First-principles data

Compound & Space group & Functional & Remark & Result \\
\hline
I41md TaAs(103) on Fm-3m YSe(100), fit 2 & - & r2SCAN+rVV10 & - & W$_{sep}$ 1.55 J/m²; shortest nearest-neighbour distance across the interface 2.69 Å; ΔΦ (TaAs relative to YSe) 2.10 eV \\
rhombohedral Al$_2$O$_3$(0001) with a cubic FeNi$_3$(111) overlayer & - & r2SCAN+rVV10 with HSE06 band edges & this method failed a lab check: a barrier's change between two metals on one substrate & Schottky barrier to the conduction band 4.98 eV; Schottky barrier to the valence band 3.22 eV \\
rhombohedral AgScO$_2$(01$\bar{1}$2)/cubic CaTe(100) interface & - & r2SCAN+rVV10 & - & W$_{sep}$ 0.734 J/m²; shortest nearest-neighbour distance across the interface 2.23 Å; potential step due to the interface dipole -0.0792 eV \\
Mg$_3$Se$_2$S & Cmc2$_1$ & HSE06 with spin-orbit coupling where it matters, at 300 K & - & HSE06 electron DOS mass 0.23 m₀ \\
La$_2$Hf$_2$O$_7$ pyrochlore & - & r2SCAN+rVV10 & - & work of adhesion to Al(111) (r2SCAN+rVV10) 1.00 J/m²; ratio of work of adhesion to work of cohesion for the interface with Al(111) (DFT, r2SCAN+rVV10) 0.458 \\
Fm-3m NaF(100) on F-43m GaSb(100), fit 2 & - & r2SCAN+rVV10 with HSE06 band edges & - & VBO (NaF − GaSb) -5.83 eV; CBO (NaF − GaSb) 2.39 eV \\
interface between Ru(0001) and Ta$_2$C(0001) (anti-CdI2 structure) & - & r2SCAN+rVV10 & - & W$_{sep}$ 6.19 J/m²; work of adhesion (capped at twice the metal surface energy) 6.19 J/m²; wetting angle θ 24.7 degrees; equilibrium interface separation d$_{eq}$ 2.26 Å \\
cubic SnTe(100) deposited on tetragonal AlInAs$_2$(100) [zincblende (110)] & - & r2SCAN+rVV10 with HSE06 band edges & - & VBO (SnTe − AlInAs$_2$) 0.812 eV; CBO (SnTe − AlInAs$_2$) -0.331 eV \\
B2 SmRh(110)/cubic GaAs(110) interface & - & r2SCAN+rVV10 & - & shortest nearest-neighbour distance across the interface 2.43 Å; potential step due to the interface dipole -1.01 eV \\
Ag/Ga$_2$AsSb(001) Schottky junction & - & r²SCAN & - & interfacial energy 0.675 J/m² \\
hexagonal close-packed Os(10$\bar{1}$1)/fcc Cu(100) interface, coincidence cell 4 & - & r2SCAN+rVV10 & - & W$_{sep}$ 4.58 J/m²; shortest nearest-neighbour distance across the interface 2.53 Å; ΔΦ (Os relative to Cu) 0.838 eV \\
orthorhombic LaScO$_3$(100) deposited on cubic CdTe(110) & - & r2SCAN+rVV10 with HSE06 band edges & - & VBO (LaScO$_3$ − CdTe) -2.45 eV; CBO (LaScO$_3$ − CdTe) 2.10 eV \\
P-3m1 Zr5Te6(11-20) on Pm-3m Ca3BiN(110) & - & r2SCAN+rVV10 with HSE06 band edges & this method failed a lab check: a barrier's change between two metals on one substrate & Schottky barrier to the conduction band 0.827 eV \\
hexagonal AlN(10$\bar{1}$0) with an orthorhombic PtSi(100) overlayer & - & r2SCAN+rVV10 with HSE06 band edges & this method failed a lab check: a barrier's change between two metals on one substrate & Schottky barrier to the conduction band 3.03 eV; Schottky barrier to the valence band 2.61 eV \\
hexagonal InN(10$\bar{1}$0) deposited on cubic AgCl(100) & - & r2SCAN+rVV10 with HSE06 band edges & - & VBO (InN − AgCl) 0.518 eV; CBO (InN − AgCl) -1.16 eV \\
Fm-3m Pt(111) on Pbcm PbO(100) & - & r2SCAN+rVV10 & this method failed a lab check: work of separation & W$_{sep}$ 1.18 J/m² \\